We ran r2SCAN + Boltzmann transport with a constant relaxation time on Lu<sub>5</sub>Ir<sub>3</sub> (No. 193) (cell and coordinates from the r²SCAN meta-GGA) (remark: this method missed its lab check on Hall coefficients for a constant mean free path; the mean Hall coefficient's sign depends on the scattering that is assumed; may not be converged) and found that its ordinary R<sub>H</sub> at 295 K (H ∥ a, low-field limit, negative if electron-like) is 1.04 ×10⁻¹⁰ m³/C, its ordinary part of the weak-field Hall coefficient at 295 K for H//c (R<sub>H</sub> < 0 if electron-like) is 1.20 ×10⁻¹⁰ m³/C and its orientationally averaged weak-field ordinary Hall coefficient at 295 K is 1.09 ×10⁻¹⁰ m³/C. We ran PBEsol + Boltzmann transport with a constant relaxation time on Nb<sub>4</sub>CoP (No. 124) (cell and coordinates from the r²SCAN meta-GGA) (remark: the same calculation in r2SCAN missed its lab check on Hall coefficients for a constant mean free path; the mean Hall coefficient's sign depends on the scattering that is assumed) and found that its ordinary R<sub>H</sub> at 295 K (H ∥ a, low-field limit, negative if electron-like) is -2.35 ×10⁻¹⁰ m³/C, its ordinary part of the weak-field Hall coefficient at 295 K for H//c (R<sub>H</sub> < 0 if electron-like) is 1.28 ×10⁻¹⁰ m³/C and its orientationally averaged weak-field ordinary Hall coefficient at 295 K is -1.14 ×10⁻¹⁰ m³/C. We ran HSE06 + Boltzmann transport with a constant mean free path on LaMg3 (Fm-3m) (r2SCAN structure) (remark: the same calculation in r2SCAN missed its lab check) and found that its ordinary Hall effect (OHE) coefficient at 295 K (weak field, negative for electrons) is -2.02 ×10⁻¹⁰ m³/C. When HfPdGe (P21/m) (r2SCAN structure, axes b < a < c) is calculated with r2SCAN+SOC + Boltzmann transport with a constant relaxation time (remark: the same calculation in r2SCAN missed its lab check on Hall coefficients for a constant mean free path; so anisotropic that a polycrystal's value can lie far from the mean), the orientationally averaged weak-field ordinary Hall coefficient at 295 K is 9.28 ×10⁻¹⁰ m³/C. When Y<sub>2</sub>Ni<sub>12</sub>P<sub>7</sub> (No. 174) (cell and coordinates from the r²SCAN meta-GGA) is calculated with PBEsol + Boltzmann transport with a constant mean free path (remark: the same calculation in r2SCAN missed its lab check; so anisotropic that a polycrystal's value can lie far from the mean), the ordinary R<sub>H</sub> at 295 K (H ∥ a, low-field limit, negative if electron-like) is 1.31 ×10⁻¹⁰ m³/C, the ordinary part of the weak-field Hall coefficient at 295 K for H//c (R<sub>H</sub> < 0 if electron-like) is 12.4 ×10⁻¹⁰ m³/C and the orientationally averaged weak-field ordinary Hall coefficient at 295 K is 5.02 ×10⁻¹⁰ m³/C. When TaSe<sub>3</sub> (No. 11) (structure optimized with r2SCAN, axes chosen so that c > a > b) is calculated with r2SCAN+SOC + Boltzmann transport with a constant mean free path (remark: the same calculation in r2SCAN missed its lab check; without dispersion, so weakly bound layers or chains may lie too far apart; its Fermi surface is small, so slight doping could change this greatly; the mean Hall coefficient's sign depends on the scattering that is assumed; so anisotropic that a polycrystal's value can lie far from the mean), the orientationally averaged weak-field ordinary Hall coefficient at 295 K is 46.0 ×10⁻¹⁰ m³/C. When La<sub>2</sub>Ni<sub>2</sub>In (No. 127) (cell and coordinates from the r²SCAN meta-GGA) is calculated with LAK + Boltzmann transport with a constant relaxation time (remark: the same calculation in r2SCAN missed its lab check on Hall coefficients for a constant mean free path; the mean Hall coefficient's sign depends on the scattering that is assumed), the ordinary R<sub>H</sub> at 295 K (H ∥ a, low-field limit, negative if electron-like) is 0.566 ×10⁻¹⁰ m³/C, the ordinary part of the weak-field Hall coefficient at 295 K for H//c (R<sub>H</sub> < 0 if electron-like) is -0.285 ×10⁻¹⁰ m³/C and the orientationally averaged weak-field ordinary Hall coefficient at 295 K is 0.282 ×10⁻¹⁰ m³/C. We ran LAK + Boltzmann transport with a constant relaxation time on Ba2NiSi3 (P-62m) (r2SCAN structure) (remark: the same calculation in r2SCAN missed its lab check on Hall coefficients for a constant mean free path; the mean Hall coefficient's sign depends on the scattering that is assumed; so anisotropic that a polycrystal's value can lie far from the mean) and found that its ordinary R<sub>H</sub> at 295 K (H ∥ a, low-field limit, negative if electron-like) is 4.20 ×10⁻¹⁰ m³/C, its ordinary part of the weak-field Hall coefficient at 295 K for H//c (R<sub>H</sub> < 0 if electron-like) is 39.9 ×10⁻¹⁰ m³/C and its orientationally averaged weak-field ordinary Hall coefficient at 295 K is 16.1 ×10⁻¹⁰ m³/C. We ran r2SCAN+SOC + Boltzmann transport with a constant relaxation time on BaCu<sub>8</sub>P<sub>4</sub> (No. 87) (cell and coordinates from the r²SCAN meta-GGA) (remark: the same calculation in r2SCAN missed its lab check on Hall coefficients for a constant mean free path; so anisotropic that a polycrystal's value can lie far from the mean) and found that its ordinary R<sub>H</sub> at 295 K (H ∥ a, low-field limit, negative if electron-like) is 2.72 ×10⁻¹⁰ m³/C, its ordinary part of the weak-field Hall coefficient at 295 K for H//c (R<sub>H</sub> < 0 if electron-like) is 10.5 ×10⁻¹⁰ m³/C and its orientationally averaged weak-field ordinary Hall coefficient at 295 K is 5.32 ×10⁻¹⁰ m³/C. We ran r2SCAN+SOC + Boltzmann transport with a constant mean free path on YZnAl (P63/mmc) (r2SCAN structure) (remark: the same calculation in r2SCAN missed its lab check) and found that its ordinary R<sub>H</sub> at 295 K (H ∥ a, low-field limit, negative if electron-like) is 2.40 ×10⁻¹⁰ m³/C, its ordinary part of the weak-field Hall coefficient at 295 K for H//c (R<sub>H</sub> < 0 if electron-like) is 1.04 ×10⁻¹⁰ m³/C and its orientationally averaged weak-field ordinary Hall coefficient at 295 K is 1.95 ×10⁻¹⁰ m³/C. We ran LAK + Boltzmann transport with a constant mean free path on AgBi6S9 (C2/m) (r2SCAN structure, axes b < a < c) (remark: the same calculation in r2SCAN missed its lab check; without dispersion, so weakly bound layers or chains may lie too far apart; a component's sign depends on the scattering that is assumed; so anisotropic that a polycrystal's value can lie far from the mean; numerically unsure, as it hardly conducts in one direction) and found that its orientationally averaged weak-field ordinary Hall coefficient at 295 K is -53.3 ×10⁻¹⁰ m³/C. We ran HSE06 + Boltzmann transport with a constant relaxation time on BaMg<sub>2</sub>Sn<sub>2</sub> (No. 129) (cell and coordinates from the r²SCAN meta-GGA) (remark: the same calculation in r2SCAN missed its lab check on Hall coefficients for a constant mean free path; a component's sign depends on the scattering that is assumed; may not be converged; so anisotropic that a polycrystal's value can lie far from the mean) and found that its ordinary R<sub>H</sub> at 295 K (H ∥ a, low-field limit, negative if electron-like) is 13.8 ×10⁻¹⁰ m³/C, its ordinary part of the weak-field Hall coefficient at 295 K for H//c (R<sub>H</sub> < 0 if electron-like) is -0.409 ×10⁻¹⁰ m³/C and its orientationally averaged weak-field ordinary Hall coefficient at 295 K is 9.05 ×10⁻¹⁰ m³/C.